DFT results

Compound; Space group; System; Method; Remark; Substitution energy [eV]
ordered Mg0.2Zn0.8Te; I-4m2; Al substitutional on Zn (site 1 of 2), 1 in 12; SevenNet-0 (machine-learned potential); -; 0.1
CoPd3Si4; Pm; Ga substitutional on Si (site 4 of 4), 1 in 16; r2SCAN+rVV10+SOC; doubtful: it includes the strain energy of another functional's geometry; -0.1
ordered Hf1.5Zr0.5N; C2/m; O substitutional on N (next to 4 Hf and 2 Zr), 1 in 12; DFT-HSE06; -; -1.5
Ga3Al2BAs6; P1; Pb substitutional on Al (site 1 of 2), 1 in 4; DFT-r2SCAN; -; 2.3
Ti2MoGa2; P4/mbm; Ge substitutional on Ga, 1 in 12; DFT-PBEsol; -; -0.8
HfNiCuIn; P-3m1; Nb substitutional on Hf, 1 in 8; DFT-HSE06; doubtful: it includes the strain energy of another functional's geometry; 1.0
VNi2Al; Fm-3m; Hg substitutional on Al, 1 in 8; DFT-r2SCAN; -; 1.9
AgBC4N4; P-43m; F substitutional on C, 1 in 12; SevenNet-l3i5 (machine-learned potential); -; 1.9
Rh4ZnGe2; P4/mmm; In substitutional on Zn, 1 in 4; DFT-PBEsol; -; 1.1
Cs2PbTe2; C2/c; P substitutional on Te, 1 in 12; DFT-HSE06; -; 2.2
HfSn2PtSe8; P3m1; Nb substitutional on Sn (site 1 of 2), 1 in 6; DFT (LDA); doubtful: it includes the strain energy of another functional's geometry; -1.1
NbRhNi4; F-43m; Ta substitutional on Nb, 1 in 4; mBEEF; doubtful: it includes the strain energy of another functional's geometry; -0.1
TiV2; Fd-3m; Nb substitutional on Ti, 1 in 8; PET-OMAD-S (machine-learned potential); -; -0.2
La2Fe2GeSi; P4mm; Al substitutional on Si, 1 in 4; r2SCAN+SOC; -; 1.3
MgZr9In2; P4/mmm; Al substitutional on Mg, 1 in 4; DFT-HSE06; -; -1.6
orthorhombic MnAl6; -; In substitutional on Mn, 1 in 4; DFT-PBEsol; -; 3.4